First-principles data

[r2SCAN+rVV10] monoclinic Tl₃PaPu₂Se₆ (C2/m): states at the Fermi level per eV per atom of its element (Tl 6s) = 0.001, states at the Fermi level per eV per atom of its element (Tl 6p) = 0.036, states at the Fermi level per eV per atom of its element (Pa 6d) = 0.22, states at the Fermi level per eV per atom of its element (Pa 5f) = 0.72, states at the Fermi level per eV per atom of its element (Pu 6d) = 0.12, states at the Fermi level per eV per atom of its element (Pu 5f) = 3.40
[r2SCAN meta-GGA] orthorhombic Ho₃Ag₄Sn₄ (Immm): states at the Fermi level per eV per atom of its element (Ho 5d) = 0.40, states at the Fermi level per eV per atom of its element (Ag 4d) = 0.041, states at the Fermi level per eV per atom of its element (Sn 5s) = 0.014, states at the Fermi level per eV per atom of its element (Sn 5p) = 0.18
[r2SCAN meta-GGA] Ga2Al3O8 (C2/m): states at the Fermi level per eV per atom of its element (Ga 4s) = 0.001, states at the Fermi level per eV per atom of its element (Ga 4p) = 0.009, states at the Fermi level per eV per atom of its element (Al 3p) = 0.003, states at the Fermi level per eV per atom of its element (O 2p) = 0.39
[r2SCAN meta-GGA] tetragonal Sr₂Rh₄AgSb₃ (P-4m2): states at the Fermi level per eV per atom of its element (Sr 4d) = 0.43, states at the Fermi level per eV per atom of its element (Rh 4d) = 0.76, states at the Fermi level per eV per atom of its element (Ag 4d) = 0.11, states at the Fermi level per eV per atom of its element (Sb 5s) = 0.044, states at the Fermi level per eV per atom of its element (Sb 5p) = 0.57
[r2SCAN meta-GGA] orthorhombic RuIrGaAl (Pmmm): states at the Fermi level per eV per atom of its element (Ru 4d) = 0.59, states at the Fermi level per eV per atom of its element (Ir 5d) = 0.28, states at the Fermi level per eV per atom of its element (Ga 4s) = 0.007, states at the Fermi level per eV per atom of its element (Ga 4p) = 0.094, states at the Fermi level per eV per atom of its element (Al 3p) = 0.11
[r2SCAN meta-GGA] cubic MoFe₂ (Fd-3m): states at the Fermi level per eV per atom of its element (Mo 4d) = 1.33, states at the Fermi level per eV per atom of its element (Fe 3d) = 0.73
[r2SCAN meta-GGA] cubic MgNbIrCu (F-43m): states at the Fermi level per eV per atom of its element (Nb 4d) = 2.62, states at the Fermi level per eV per atom of its element (Ir 5d) = 0.93, states at the Fermi level per eV per atom of its element (Cu 3d) = 0.52
[r2SCAN+rVV10] Ca4Rh (Cmce): states at the Fermi level per eV per atom of its element (Ca 3d) = 0.46, states at the Fermi level per eV per atom of its element (Rh 4d) = 0.099
[r2SCAN meta-GGA] hexagonal Hf₄AuC₂As (P-6m2): states at the Fermi level per eV per atom of its element (Hf 5d) = 0.54, states at the Fermi level per eV per atom of its element (Au 5d) = 0.090, states at the Fermi level per eV per atom of its element (C 2p) = 0.10, states at the Fermi level per eV per atom of its element (As 4s) = 0.003, states at the Fermi level per eV per atom of its element (As 4p) = 0.26
[r2SCAN meta-GGA] hexagonal Ti₅Ga₃ (P6₃/mcm): states at the Fermi level per eV per atom of its element (Ti 3d) = 0.69, states at the Fermi level per eV per atom of its element (Ga 4s) = 0.004, states at the Fermi level per eV per atom of its element (Ga 4p) = 0.066
[r2SCAN meta-GGA] HfV3B4 (Pmm2): states at the Fermi level per eV per atom of its element (Hf 5d) = 0.31, states at the Fermi level per eV per atom of its element (V 3d) = 0.60, states at the Fermi level per eV per atom of its element (B 2p) = 0.042
[r2SCAN meta-GGA] orthorhombic In₈GaBi₂ (Immm): states at the Fermi level per eV per atom of its element (In 5s) = 0.12, states at the Fermi level per eV per atom of its element (In 5p) = 0.28, states at the Fermi level per eV per atom of its element (Ga 4s) = 0.083, states at the Fermi level per eV per atom of its element (Ga 4p) = 0.40, states at the Fermi level per eV per atom of its element (Bi 6s) = 0.046, states at the Fermi level per eV per atom of its element (Bi 6p) = 0.41